| compound | space group | case | theory | remark | result |
|---|---|---|---|---|---|
| LaTlI | - | Sr substituting for La in a sheet, 1 in 8 | HISS | - | calculated gap between filled and empty levels 0.000 eV |
| Mn2CoAl | F-43m | In substituting for Al, 1 in 8 | HSE06 | doubtful: the moment doesn't fit the electron count, so bands are partly filled on this k-mesh | calculated gap between filled and empty levels 0.000 eV; net spin moment of the cell 64.75 μB; largest spin moment on one atom 3.757 μB |
| ZrHf3Se5Te3 | P1, triclinic | Hf-site Ti (Ti(Hf)) (next to 4 Se and 2 Te), 1 in 6 | r²SCAN+D3(BJ) | - | calculated gap between filled and empty levels 0.000 eV |
| cadmium tin arsenide (CdSnAs2) | P-4m2, tetragonal | neutral missing Cd atom (v(Cd)), 32-atom cell | HSEsol | doubtful | calculated gap between filled and empty levels 0.106 eV |
| H2VO3 | C2/c | - | r²SCANh | - | calculated gap between filled and empty levels 2.338 eV; largest spin moment on one atom 0.816 μB |
| B1 zinc(II) oxide | - | Zn-site Ge (Ge(Zn)), 1 in 16 | DD-r²SCANH | - | calculated gap between filled and empty levels 1.583 eV |
| tungstenite (tungsten disulphide) | P6_3/mmc, hexagonal | W-site La (La(W)), 1 in 8 | r²SCAN+rVV10 | doubtful: the moment doesn't fit the electron count, so bands are partly filled on this k-mesh | calculated gap between filled and empty levels 0.000 eV |
| ordered Hf0.8Ti0.2S2 | P-3m1, trigonal | Ti-site Nb (Nb(Ti)), 1 in 4 | r²SCAN+D3(BJ)-ATM | - | calculated gap between filled and empty levels 0.000 eV |
| Ga4In2As5Sb | Pm, monoclinic | - | B3LYP | - | calculated gap between filled and empty levels 0.143 eV |
| V2MgP2O10 | C2/m, monoclinic | - | HSE06 | - | calculated gap between filled and empty levels 3.598 eV; largest spin moment on one atom 0.796 μB |
| ordered In0.75Ga0.25N | P3m1, trigonal | N-site Si (Si(N)) (site 2 of 4), 1 in 16 | LDA | - | calculated gap between filled and empty levels 0.000 eV |
| In2Al4PSb5 | P1 | neutral In-on-Sb antisite (site 3 of 5), 24-atom cell | LDA | - | calculated gap between filled and empty levels 0.000 eV |